{"formula": "potassium antimony hexafluoride", "sg": "No. 225", "xc": "SevenNet-0 (machine-learned potential)", "lowest zone-center optical phonon frequency (negative if imaginary) [cm⁻¹]": -74.95}
{"formula": "RuSb4", "sg": "No. 20", "xc": "GGA-PBEsol", "lowest zone-center optical phonon frequency (negative if imaginary) [cm⁻¹]": 60.85}
{"formula": "V2Si", "sg": "No. 139", "xc": "PET-OMat-S (machine-learned potential)", "lowest zone-center optical phonon frequency (negative if imaginary) [cm⁻¹]": 261.0}
{"formula": "PdFeO2", "sg": "No. 166", "xc": "PET-OMat-S (machine-learned potential)", "lowest zone-center optical phonon frequency (negative if imaginary) [cm⁻¹]": 137.1}
{"formula": "Zn2Hg2SSe3", "sg": "No. 160", "xc": "GGA-PBEsol", "lowest zone-center optical phonon frequency (negative if imaginary) [cm⁻¹]": 19.22}
{"formula": "UIrGa5", "sg": "P4/mmm", "case": "+0.5% uniaxial strain along [100]", "xc": "r²SCAN", "lowest zone-center optical phonon frequency (negative if imaginary) [cm⁻¹]": 99.70}
{"formula": "TaIr", "sg": "No. 62", "xc": "GGA-PBEsol", "lowest zone-center optical phonon frequency (negative if imaginary) [cm⁻¹]": 81.07}
{"formula": "HfZrPt12In2", "sg": "No. 139", "xc": "GGA-PBEsol", "lowest zone-center optical phonon frequency (negative if imaginary) [cm⁻¹]": 72.71}
{"formula": "Co2Ni2Cu3", "sg": "No. 44", "xc": "EAM (force field)", "lowest zone-center optical phonon frequency (negative if imaginary) [cm⁻¹]": 73.64}
{"formula": "SrLaPSe", "sg": "No. 160", "xc": "MACE-MPA-0+D3(BJ) (machine-learned potential)", "lowest zone-center optical phonon frequency (negative if imaginary) [cm⁻¹]": 92.24}
{"formula": "CdCu4S5", "sg": "No. 82", "xc": "MACE-MPA-0 (machine-learned potential)", "lowest zone-center optical phonon frequency (negative if imaginary) [cm⁻¹]": 68.56}
{"formula": "ZrTa2SiC4", "sg": "No. 160", "xc": "PET-OMat-S (machine-learned potential)", "lowest zone-center optical phonon frequency (negative if imaginary) [cm⁻¹]": -38.65}
{"formula": "Mg2InAl2", "sg": "P2/m", "xc": "PET-MAD-S 1.6 (machine-learned potential)", "lowest zone-center optical phonon frequency (negative if imaginary) [cm⁻¹]": 67.38}
{"formula": "C6H6BrN", "sg": "No. 11", "xc": "rVV10", "lowest zone-center optical phonon frequency (negative if imaginary) [cm⁻¹]": 24.07}
{"formula": "Sc5Bi4S", "sg": "No. 139", "xc": "GGA-PBEsol", "lowest zone-center optical phonon frequency (negative if imaginary) [cm⁻¹]": 32.77}
{"formula": "Hg2Mg2SSe3", "sg": "P3m1", "xc": "PET-OMAD-S (machine-learned potential)", "lowest zone-center optical phonon frequency (negative if imaginary) [cm⁻¹]": 17.60}
{"formula": "Mn5Pt", "sg": "No. 12", "xc": "GGA-PBEsol", "remark": "doubtful", "lowest zone-center optical phonon frequency (negative if imaginary) [cm⁻¹]": 142.0}
{"formula": "Fr2PdH4", "sg": "No. 139", "xc": "PET-MAD-S 1.6 (machine-learned potential)", "lowest zone-center optical phonon frequency (negative if imaginary) [cm⁻¹]": 34.13}
{"formula": "CCl3F3Si", "sg": "C2/m", "case": "at 2 GPa", "xc": "HSE06+D3", "lowest zone-center optical phonon frequency (negative if imaginary) [cm⁻¹]": 18.74}
{"formula": "Sr2CdAg4Ga3", "sg": "No. 115", "xc": "PET-OMAD-S (machine-learned potential)", "lowest zone-center optical phonon frequency (negative if imaginary) [cm⁻¹]": 44.25}
{"formula": "CaYB2S6", "sg": "No. 148", "xc": "SevenNet-0 (machine-learned potential)", "lowest zone-center optical phonon frequency (negative if imaginary) [cm⁻¹]": 10.11}
{"formula": "Mg2SnSe4", "sg": "No. 121", "xc": "PET-MAD-S 1.6+D3(BJ) (machine-learned potential)", "lowest zone-center optical phonon frequency (negative if imaginary) [cm⁻¹]": 74.55}
{"formula": "Sr2CaIrSe6", "sg": "No. 14", "xc": "GGA-PBEsol", "lowest zone-center optical phonon frequency (negative if imaginary) [cm⁻¹]": -78.61}
{"formula": "BaSc2Se4O12", "sg": "P-1", "xc": "MACE-MPA-0 (machine-learned potential)", "lowest zone-center optical phonon frequency (negative if imaginary) [cm⁻¹]": 40.49}
{"formula": "Ba5TaSb3O15", "sg": "No. 156", "xc": "MACE-MPA-0 (machine-learned potential)", "lowest zone-center optical phonon frequency (negative if imaginary) [cm⁻¹]": 51.62}
{"formula": "C6H16ClN", "sg": "No. 159", "case": "at 0.5 GPa", "xc": "CHGNet 0.3.0+D3(BJ) (machine-learned potential)", "lowest zone-center optical phonon frequency (negative if imaginary) [cm⁻¹]": -63.44}
{"formula": "Pb2TiSnO6", "sg": "No. 25", "xc": "GGA-PBEsol", "lowest zone-center optical phonon frequency (negative if imaginary) [cm⁻¹]": -32.16, "mean clamped-ion dielectric constant": 6.482, "directionally averaged long-wavelength refractive index": 2.546}
{"formula": "CsCdAlP2", "sg": "No. 12", "xc": "PET-MAD-S 1.6 (machine-learned potential)", "lowest zone-center optical phonon frequency (negative if imaginary) [cm⁻¹]": 41.38}
{"formula": "SrPb2Te3", "sg": "No. 71", "xc": "r²SCAN", "lowest zone-center optical phonon frequency (negative if imaginary) [cm⁻¹]": 22.30}
{"formula": "C20H10N2", "sg": "P-1", "xc": "r²SCAN+D3(BJ)", "lowest zone-center optical phonon frequency (negative if imaginary) [cm⁻¹]": 36.28}
{"formula": "Au2AsBi", "sg": "No. 122", "xc": "MACE-MPA-0 (machine-learned potential)", "lowest zone-center optical phonon frequency (negative if imaginary) [cm⁻¹]": -26.07}
{"formula": "Pt3Cu2Zn3", "sg": "No. 71", "xc": "SevenNet-l3i5 (machine-learned potential)", "lowest zone-center optical phonon frequency (negative if imaginary) [cm⁻¹]": -57.01}